Calculated properties

a (110)-oriented Mg$_8$La surface in I4/mmm, #139 (6.8 Å thick) was studied in mBEEF, where its E$_{vac}$ − E$_F$ equals 3.51 eV.

Within r²SCAN, a (10-10)-oriented Zr$_6$Al$_2$P surface in P-62m, #189 (19.5 Å thick) is found to have an E$_{vac}$ − E$_F$ of 3.75 eV.

a (110)-oriented Zr$_5$Ti$_4$Ir$_4$ surface in I4/m, #87 (14.9 Å thick) was studied in DFT-LDA, where its E$_{vac}$ − E$_F$ equals 3.10 eV.

Within HISS+SOC, a slab cut parallel to the (101) plane of HfPt$_2$ (~13 Å slab cut parallel to {301} of the tetragonal parent structure, with Cu occupying the outermost Pt sites) is found to have an E$_{vac}$ − E$_F$ of 4.13 eV.

The (11-20) surface of CoPt in R3m (5.3 Å film) was studied in GGA-PBEsol, where its E$_{vac}$ − E$_F$ equals 5.03 eV.

Within HSE, the As$_{Se}$ defect (site 3 of 10) in a sheet of Hf$_2$Sn$_2$PtSe$_{10}$ (x_As = 5%) (remark: doubtful) is found to have an E$_{vac}$ − E$_F$ of 5.98 eV.

The (001) surface of CrB4 in Pnnm (8.5 Å film) was studied in r²SCAN+rVV10, where its E$_{vac}$ − E$_F$ equals 4.81 eV.

Within HSE, a (110)-oriented Y$_4$RuPt$_3$ surface in P4/mmm, #123 (12.1 Å thick) is found to have an E$_{vac}$ − E$_F$ of 3.37 eV.

Within GGA-PBEsol, the (010) surface of ZnAl3 in C2/m (4.2 Å film) is found to have an E$_{vac}$ − E$_F$ of 4.35 eV.

a (001)-oriented Sc$_3$SeS$_2$ surface in Immm, #71 (16.7 Å thick) was studied in HSE, where its E$_{vac}$ − E$_F$ equals 2.89 eV.

Within optPBE-vdW, a (11-20)-oriented Pd$_2$Ni$_2$AgIn$_5$ surface in P3m1, #156 (4.4 Å thick) is found to have an E$_{vac}$ − E$_F$ of 4.49 eV.

Within r²SCAN, the (110) surface of PdAl in P213 (6.9 Å film) is found to have an E$_{vac}$ − E$_F$ of 4.64 eV.

Within GGA-PBEsol, the (100) surface of YNi2Al2 in I4/mmm (3.9 Å film) is found to have an E$_{vac}$ − E$_F$ of 4.13 eV.

Within r²SCAN, the (001) surface of Cr3Co in Cmcm (8.0 Å film) (remark: doubtful) is found to have an E$_{vac}$ − E$_F$ of 4.80 eV.

a (001)-oriented Ta$_5$Mo$_2$ surface in C2/m, #12 (7.2 Å thick) was studied in optB88-vdW, where its E$_{vac}$ − E$_F$ equals 4.01 eV.

A neutral V-on-Zr antisite in a sheet of Zr2VSe6 (36-atom cell) was studied in r²SCAN, where its E$_{vac}$ − E$_F$ equals 5.96 eV.

Within HSE, a (100)-oriented PtAg$_2$ surface in P2/m, #10 (13.8 Å thick) (remark: doubtful) is found to have an E$_{vac}$ − E$_F$ of 4.69 eV.

a (001)-oriented Mg$_5$Pd$_6$Sn surface in P2/m, #10 (6.6 Å thick) was studied in r²SCAN, where its E$_{vac}$ − E$_F$ equals 4.20 eV.

a (110)-oriented TaPd surface in P4/mmm, #123 (3.9 Å thick) was studied in DFT-LDA, where its E$_{vac}$ − E$_F$ equals 4.48 eV.

a (110)-oriented Sc$_5$AuAl$_4$ surface in P4/mmm, #123 (7.1 Å thick) was studied in r²SCAN, where its E$_{vac}$ − E$_F$ equals 3.98 eV.

The (10-11) surface of Au4Zn in R-3m (10.0 Å film) was studied in HSE, where its E$_{vac}$ − E$_F$ equals 4.75 eV.

Within HSE, a (001)-oriented RuIr surface in Pmma, #51 (9.4 Å thick) is found to have an E$_{vac}$ − E$_F$ of 5.34 eV.

Within HSE, a (100)-oriented Rh$_5$Ge$_2$Si surface in Pbam, #55 (8.1 Å thick) is found to have an E$_{vac}$ − E$_F$ of 4.54 eV.

Within HSE, a (110)-oriented Sc$_4$AsSe$_4$ surface in I4/m, #87 (18.0 Å thick) is found to have an E$_{vac}$ − E$_F$ of 3.53 eV.

a (110)-oriented Cs$_2$NaTiCl$_6$ surface in Fm-3m, #225 (14.6 Å thick) was studied in GGA-PBEsol, where its E$_{vac}$ − E$_F$ equals 3.89 eV.

Within r²SCAN+rVV10, a (110)-oriented NbRu$_2$Al surface in P4/mmm, #123 (8.7 Å thick) is found to have an E$_{vac}$ − E$_F$ of 4.65 eV.

a (010)-oriented Ni$_3$CuSn$_3$ surface in Cm, #8 (8.1 Å thick) was studied in GGA-PBEsol, where its E$_{vac}$ − E$_F$ equals 4.51 eV.

A slab cut parallel to the (110) plane of NbPt$_4$Pd$_2$ (ca. 11 Å thick, in the ordered crystal's own setting) was studied in DFT-LDA, where its E$_{vac}$ − E$_F$ equals 5.30 eV.

The (10-10) surface of KAg2 in P63/mmc (5.0 Å film) was studied in HSE, where its E$_{vac}$ − E$_F$ equals 2.49 eV.

a (100)-oriented ordered Zr$_{0.5}$Ti$_{0.5}$AsTe surface in Imm2, #44 (7.2 Å thick) was studied in r²SCAN, where its E$_{vac}$ − E$_F$ equals 4.62 eV.

Within r²SCAN, the (010) surface of V2IrTe6 in C2/m (5.9 Å film) is found to have an E$_{vac}$ − E$_F$ of 5.02 eV.

a (110)-oriented SrMgLaIn surface in P4mm, #99 (5.6 Å thick) was studied in GGA-PBEsol, where its E$_{vac}$ − E$_F$ equals 2.77 eV.